crystal	space group	case	theory	remark	result
C1 P2 Sr2 Y2	P-6m2	-	WC	-	N(E) within ~0.2 eV of E<sub>F</sub> 0.203 states/eV per atom
As1 Ga2 In1 Sb2	I-4m2	[001]–[110] shear strain: +1.5%	PBEsol	-	N(E) within ~0.2 eV of E<sub>F</sub> 0.386 states/eV per atom; τ<sub>shear</sub> 0.357 GPa
Ga4 N3 P1	P3m1	-	PBE+D3(BJ)	-	N(E) within ~0.2 eV of E<sub>F</sub> 0.054 states/eV per atom
Co3 Ge2 Si1 Ti3	P-6	(0001) plane strained biaxially by +2%, remaining dimensions unchanged	PBEsol	-	N(E) within ~0.2 eV of E<sub>F</sub> 0.864 states/eV per atom; strain-induced change in total energy 13.00 meV/atom; average in-plane normal stress (+ tensile, − compressive) 7.646 GPa
As1 Ga2 N1	P3m1	ε<sub>biax</sub> = +2.4% in the (0001) plane	PBEsol	-	N(E) within ~0.2 eV of E<sub>F</sub> 0.136 states/eV per atom; strain-induced change in total energy 10.95 meV/atom; average in-plane normal stress (+ tensile, − compressive) 4.244 GPa
Ge1 Ir2 Pd2 Si1	P3m1	-	PBE	-	N(E) within ~0.2 eV of E<sub>F</sub> 0.532 states/eV per atom
Li1 Pt2	Fd-3m	-	PBE	doubtful	N(E) within ~0.2 eV of E<sub>F</sub> 0.399 states/eV per atom
Fe3CoPtNi	P4mm	-	PBEsol	-	N(E) within ~0.2 eV of E<sub>F</sub> 0.965 states/eV per atom; electron spin polarization in an energy window around E<sub>F</sub> -63.40 %; largest on-site spin moment 2.757 Bohr magnetons